Calculated properties

When MgO (Fm-3m) (-1.5% uniaxial strain along [111]) is calculated with DFT (PBE), the calculated band gap is 4.5 eV. As measured, unstrained MgO (rock-salt, Fm-3m) has a band gap of 7.8 eV (approximate).
We ran PBEsol+D3(BJ) on KLi2AuO2 (I4mm) (+1.5% uniaxial strain along [110]) and found that its calculated band gap is 2.6 eV.
We ran GW (G0W0 from LDA) on rock-salt rubidium chloride (at 3 GPa) and found that its calculated band gap is 8.1 eV. Experimentally, RbCl (NaCl type, Fm-3m) at ambient pressure has a band gap of 8.2 eV.
We ran DFT-LDA on the lithium hafnium phosphide Li5HfP3 (C2/c, monoclinic) and found that its calculated band gap is 0.9 eV.